Calculated properties

HfC (Fm-3m), glide on (111) with slip vector 1/2[1-10]
functional: LDA on r²SCAN geometries
remark: not checked against measurements
unstable stacking fault energy γ_usf with relaxation only normal to the slip plane: 3899 mJ/m²